First-principles data

## In2Se (P63/mmc)
r2SCAN results
formation energy from the elements: -0.37 eV/atom

## Cs$_2$LuMg$_2$ScSe$_6$ (P2$_1$/c, #14)
r²SCAN+rVV10 results
formation energy from the elements: -1.76 eV/atom

## InAl4N5 (P21)
r2SCAN results
formation energy from the elements: -1.30 eV/atom

## Gd$_5$Pb$_3$ (P6$_3$/mcm, #193)
r2SCAN results
formation energy from the elements: -0.70 eV/atom

## OsTeS (P2$_1$3, #198)
r²SCAN+rVV10 results
formation energy from the elements: -0.26 eV/atom

## Ni$_9$Pt (P4/nmm, #129)
r2SCAN results
formation energy from the elements: 0.03 eV/atom
experiment: Pt0.1Ni0.9 (alloy, Fm-3m): formation enthalpy = -0.0282 eV/atom (298 K, solid solution, from solid Pt and Ni)

## LuIn$_3$Se$_6$ (R3, #146), NM calculation
r²SCAN+rVV10 results
formation energy from the elements: -0.98 eV/atom

## Ca16BiSi7O31F (P1)
PBE0 results
formation energy from the elements: -3.07 eV/atom

## Al$_2$CS (Pna2$_1$, #33)
r2SCAN results
formation energy from the elements: -0.73 eV/atom

## Mg3Co2 (P4/mbm)
r2SCAN results
formation energy from the elements: 0.22 eV/atom

## U$_4$V$_2$O$_{13}$(SeO$_4$)$_4$ (P$\bar{1}$, #2)
r²SCAN+D4 results
formation energy from the elements: -2.05 eV/atom

## KSc$_2$HfTaN$_5$ (R3m, #160)
r2SCAN results
formation energy from the elements: -1.69 eV/atom

## TaPt (Pmma, #51)
r2SCAN results
formation energy from the elements: -0.67 eV/atom

## Ag3In2(PO4)3 (Ia-3d)
HSE06 results
formation energy from the elements: -1.70 eV/atom

## LiMgGa$_3$SiTe$_2$Se$_6$ (P1, #1)
r²SCAN+rVV10 results
formation energy from the elements: -0.76 eV/atom

## TiWN4H2 (Pm)
r²SCAN+rVV10 results
formation energy from the elements: -0.68 eV/atom

## Zr8CuB15 (P-6m2, #187), no spin
r2SCAN results
formation energy from the elements: -0.94 eV/atom

## RbW$_2$O$_5$ (Pnma, #62)
r2SCAN results
formation energy from the elements: -2.04 eV/atom

## Hf3Au2N2 (R-3m)
r2SCAN results
formation energy from the elements: -1.22 eV/atom

## Ru$_2$Rh$_3$ (R$\bar{3}$m, #166)
r2SCAN results
formation energy from the elements: 0.00 eV/atom

## TiCoGa$_5$ (P4/mbm, #127)
r2SCAN results
formation energy from the elements: -0.18 eV/atom

## CaLaAsTe (P4/mmm, #123)
r²SCAN+rVV10 results
formation energy from the elements: -1.80 eV/atom

## NH$_4$Cd$_2$F$_5$ (P2$_1$/m, #11)
r²SCAN+rVV10 results
formation energy from the elements: -1.72 eV/atom

## Mn$_3$FeSiB$_4$ (Immm, #71)
r2SCAN results
formation energy from the elements: -0.32 eV/atom